DFT results

| Crystal | Space group | System | Functional | Result |
|---|---|---|---|---|
| BaVSn2F8 | P-1 | (110) slab, 10.4 Å film | PBEsol+DMFT | largest lasting moment of a d shell in the paramagnet 2.970 μB; largest instantaneous moment of a d shell 3.005 μB |
| HfZr3Nb | P-1 | (010) slab, 14.0 Å film | DFT (r2SCAN) | work function 3.75 eV |
| YSc2N | R-3m | - | DFT (LDA) | density of states within about 0.4 eV of the Fermi level 0.986 states/eV per atom |
| La2Rh4AlGe3 | P-4m2 | neutral aluminum vacancy, 40-atom cell | DFT (r2SCAN) | density of states within about 0.4 eV of the Fermi level 0.593 states/eV per atom |